First-principles data

According to DD-PBE0 on HSE06 geometries, Sc$_\text{Si}$–C$_\text{i}$ in 4H-silicon carbide (4H polytype, charge -2, spin 1/2, on the quasi-cubic site of Si, about Cs symmetry, nucleus: C with 1 C at 1.39 Å, 2 Si at 1.73 to 1.86 Å and 1 Sc at 2.11 Å, part of the defect and with the most spin, mean of 2 alike) has an isotropic ¹³C hyperfine coupling constant of 12.5 MHz, a dipolar part of the ¹³C hyperfine interaction, (A∥ − A$_{iso}$)/2 of 23.8 MHz and a site spin magnetisation (Voronoi-cell integration) of 0.255 electrons.

According to hybrid DFT (HSE06), Al on C's site next to B on C's site in C (space group Fd-3m) (charge -1, spin 1/2, about C3v symmetry, nucleus: C with 4 C at 1.51 to 1.56 Å, 4.23 Å from the atom with the most spin, mean of 3 alike) has an isotropic ¹³C hyperfine coupling constant of 3.30 MHz, a dipolar part of the ¹³C hyperfine interaction, (A∥ − A$_{iso}$)/2 of 1.15 MHz, a site spin magnetisation (Voronoi-cell integration) of 0.007 electrons, a PAW-sphere s spin population of the atom of 0.001 electrons and a p-orbital spin population in the atom's PAW sphere of 0.004 electrons.